Calculated properties

The removal of one surface atom as SiI(g) on H-capped 4H-SiC(0001) with 6.1 H per nm² swapped for I (one H on every top Si before exchange) (0.98 nm² cell) was studied in HSE06//r2SCAN+rVV10 (remark: not checked against measurements; an upper bound; on the hexagonally stacked one of this polytype's two terraces), where its removal energy (at the easiest site found, with any ligands taken from the surface) equals 7.94 eV. The removal of one surface atom as GeCl2(g) on Ge(111) with 1 ML on-top Cl (one per top Ge) and 21.7 O/nm² adsorbed (1.25 nm² cell) was studied in RPBE//r2SCAN+rVV10 (remark: not checked against measurements; a rebuilt layer, which a real surface needn't reach; an upper bound), where its removal energy (at the easiest site found, with any ligands taken from the surface) equals 4.14 eV.